aqueous [TiO(C9H7NO)(H2O)4]²⁺, distorted octahedral, singlet, ligand bound by 1 phenolic O, protonated at ring N; ligand, in any protonation state: 8-hydroxyquinolinate by ωB97M-V/SMD//B3LYP-D4 with no outer waters → intrinsic atomic orbital charge on Ti 1.40 e, intrinsic atomic orbital charge on the 8-hydroxyquinolinate ligand 0.47 e, mean intrinsic atomic orbital charge per water ligand 0.19 e, intrinsic atomic orbital charge on the oxo ligand -0.62 e, intrinsic atomic orbital charge on the most positive H 0.449 e